Calculated properties

LAK on r2SCAN geometries gives an O atom (bonded to 1 In and 2 Ga; 3.68 Å from the defect) at an O vacancy (charge +2; the missing O was bonded to 1 In and 2 Zn; nearest metals Zn at 1.9 Å, Zn at 2.3 Å, In at 2.4 Å, Zn at 3.3 Å and In at 3.3 Å) in a-InGaZnO4 (cooling rate 270 K/ps) (remark: such values missed their lab check; a learned potential made the glass) a ¹⁷O quadrupole coupling constant (C_Q) of 4.31 MHz.